Compound  System  Theory  Ionization potential [eV]
Bi₂Se₃  nanosheet, parallel bilayer, Se-on-Bi stacking  DFT-LDA  5.7